[vdW-DF-cx] Nb3CrAl2C2 [#156]: DOS within ~0.2 eV of EF = 0.443 states/eV per atom
[MACE-MPA-0+D3(BJ) (machine-learned potential)] K3ClBr2 [#164]: volume = 33.9 Å³ per atom
[MS0] Ni2Te [#194]: E_f = -0.01 eV atom⁻¹
[optB88-vdW] V3C [#59] (remark: doubtful: it includes the strain energy of another functional's geometry): E_f = -0.34 eV atom⁻¹
[SG4] Zr2InN [#160]: E_f = -1.19 eV atom⁻¹
[HSE06 hybrid DFT] RhSn2 [#64], uniaxial [100] strain of +2% (remark: doubtful: the average over energy may be far from the value at the Fermi level itself, and can even change the other way): DOS within ~0.4 eV of EF = 0.288 states/eV per atom
[vdW-DF-C09] LuZnPTe [R-3m]: calculated band gap = 0.00 eV
[PET-OMat-S (machine-learned potential)] Cr2PtCu [#123]: modulus of rigidity (Hill average) = 98.18 GPa, Young's modulus E in the Hill approximation = 258.9 GPa, Poisson's ratio (Voigt–Reuss–Hill average) = 0.319, longitudinal sound velocity vl (polycrystalline) = 5.567 km/s, isotropic aggregate VS = 2.873 km/s, elastic Debye temperature θD = 410.9 K